Compound & Symmetry & Case & Method & Computed VBM–CBM gap [eV] \\
\hline
trigonal HfZrSnS$_6$ & P3m1, #156 & +2% equibiaxial strain in (0001), other strain components zero & optB88-vdW & 0.79 \\